At the HSE06 on r²SCAN geometries level, an H atom (neighbours Ga at 1.52 Å (which has 3 O); nearest O at 2.16 and 2.41 Å) at interstitial H (charge -1; as H on metal; nearest metals Ga at 1.5 Å, Ga at 2.2 Å, Ga at 2.6 Å, Ga at 3.2 Å and Ga at 3.3 Å) in amorphous In-Ga mixed oxide with a molar In-to-Ga ratio of 1:5 (remark: such values missed their lab check, which had only other elements; a learned potential made the glass; usually not the lowest form at this charge) shows a ²H quadrupolar coupling constant (C_Q) of 0.080 MHz and an asymmetry parameter η of the electric field gradient tensor of 0.26. At the r2SCAN level, an H atom (of a hydroxyl; nearest O at 0.971 and 2.16 Å; its O has Ga at 1.85 Å (which has 4 O), Zn at 1.97 Å (4 O)) at interstitial H (charge +1; as a hydroxyl; nearest metals Ga at 2.4 Å, Zn at 2.6 Å, Ga at 2.7 Å, Zn at 2.9 Å and Ga at 3.1 Å) in amorphous Ga-Zn mixed oxide with a molar Ga-to-Zn ratio of 1:1 (remark: such values missed their lab check, which had only other elements; a learned potential made the glass) shows a ²H quadrupolar coupling constant (C_Q) of 0.277 MHz and an asymmetry parameter η of the electric field gradient tensor of 0.06. At the r2SCAN level, an H atom (neighbours Zn at 1.64 Å (which has 3 O), Ga at 1.83 Å (5 O); nearest O at 2.48 and 2.50 Å) at interstitial H (charge -1; as H on metal; nearest metals Zn at 1.6 Å, Ga at 1.8 Å, Ga at 2.4 Å, Ga at 2.8 Å and Ga at 2.9 Å) in In-Ga-Zn oxide (amorphous, 1:4:1 metal atomic ratio) (remark: such values missed their lab check, which had only other elements; a learned potential made the glass; usually not the lowest form at this charge; includes a lasting rearrangement of the glass) shows a ²H quadrupolar coupling constant (C_Q) of 0.047 MHz and an asymmetry parameter η of the electric field gradient tensor of 0.68. According to r2SCAN, an H atom (neighbours Ga at 1.63 Å (which has 4 O); nearest O at 2.54 and 2.67 Å) at an O vacancy holding one H (charge +1; as H on metal; the missing O was bonded to 1 In and 2 Ga; nearest metals Ga at 1.6 Å, In at 2.5 Å, Ga at 2.8 Å, Ga at 2.8 Å and In at 3.2 Å) in In-Ga-Zn oxide (amorphous, 2:3:1 metal atomic ratio) (remark: such values missed their lab check, which had only other elements; a learned potential made the glass; includes a lasting rearrangement of the glass) has a ²H quadrupolar coupling constant (C_Q) of 0.063 MHz and an asymmetry parameter η of the electric field gradient tensor of 0.06. According to HSE06 on r²SCAN geometries, an H atom (neighbours Ga at 1.67 Å (which has 3 O), Ga at 1.68 Å (3 O); nearest O at 2.62 and 2.64 Å) at an O vacancy holding one H (charge -1; as H on metal; the missing O was bonded to 2 In and 2 Ga; nearest metals Ga at 1.7 Å, Ga at 1.9 Å, In at 2.9 Å, In at 3.4 Å and In at 3.4 Å) in amorphous In-Ga-Zn oxide (In:Ga:Zn = 3:2:1) (remark: such values missed their lab check, which had only other elements; a learned potential made the glass; it may ionize in a larger cell; metals trap two of the electrons, and in HSE06 such forms are almost never as stable as charge +1; includes a lasting rearrangement of the glass) has a ²H quadrupolar coupling constant (C_Q) of 0.069 MHz and an asymmetry parameter η of the electric field gradient tensor of 0.55. At the r2SCAN level, an H atom (neighbours Zn at 1.61 Å (which has 3 O); nearest O at 2.52 and 2.79 Å; H at 1.54 Å) at two interstitial H from a split H2 (charge 0; as one H on metal and a hydroxyl; the metals nearest to either H are Zn at 1.6 Å, Zn at 2.4 Å, Zn at 2.4 Å, Zn at 2.5 Å and In at 2.6 Å) in amorphous In-Zn mixed oxide with a molar In-to-Zn ratio of 1:2 (remark: such values missed their lab check, which had only other elements; a learned potential made the glass) shows a ²H quadrupolar coupling constant (C_Q) of 0.052 MHz and an asymmetry parameter η of the electric field gradient tensor of 0.26. According to r2SCAN, an H atom (neighbours Zn at 1.60 Å (which has 3 O); nearest O at 2.89 and 2.90 Å) at an O vacancy with one H 2.8 Å away (charge -1; as H on metal; the missing O was bonded to 2 Ga and 2 Zn; the metals nearest to the vacant site are Ga at 1.5 Å, Ga at 1.6 Å, Zn at 2.5 Å, Zn at 2.8 Å and Ga at 3.6 Å) in low-density non-crystalline InGaZnO4 (mass density 5.24 g/cm³) (remark: such values missed their lab check, which had only other elements; a learned potential made the glass; metals trap two of the electrons, and in HSE06 such forms are almost never as stable as charge +1) has a ²H quadrupolar coupling constant (C_Q) of 0.060 MHz and an asymmetry parameter η of the electric field gradient tensor of 0.05. According to HSE06 on r²SCAN geometries, an H atom (of a hydroxyl; nearest O at 1.007 and 1.55 Å; its O has Ga at 1.86 Å (which has 4 O), Ga at 2.04 Å (5 O)) at interstitial H (charge +1; as a hydroxyl; nearest metals Ga at 2.3 Å, Ga at 2.5 Å, Zn at 2.6 Å, Ga at 2.6 Å and Zn at 3.1 Å) in amorphous Ga-Zn oxide (Ga:Zn = 5:1) (remark: such values missed their lab check, which had only other elements; a learned potential made the glass) has a ²H quadrupolar coupling constant (C_Q) of 0.170 MHz and an asymmetry parameter η of the electric field gradient tensor of 0.10. At the HSE06 on r²SCAN geometries level, an H atom (neighbours Ga at 1.65 Å (which has 4 O), In at 1.94 Å (5 O); nearest O at 2.35 and 2.48 Å; H at 2.05 Å) at an O vacancy holding two H (charge 0; as two H on metals; the missing O was bonded to 2 In and 2 Ga; nearest metals Ga at 2.2 Å, Ga at 2.2 Å, In at 2.3 Å, In at 2.8 Å and In at 3.4 Å) in amorphous In-Ga oxide (In:Ga = 1:1) (remark: such values missed their lab check, which had only other elements; a learned potential made the glass) shows a ²H quadrupolar coupling constant (C_Q) of 0.051 MHz and an asymmetry parameter η of the electric field gradient tensor of 0.83.